First-principles data

Calculations on I41/a BaWO4(001) on Pmc21 AlInN2(100) [wurtzite (11-20)] with r2SCAN+rVV10 yield a work of separation of 1.82 J/m², a shortest distance across of 1.82 Å and an interface dipole of -0.958 eV.